Calculated properties

GeSe3 (P43) by r2SCAN+rVV10 => magnetic moment per atom 0.0 μB per atom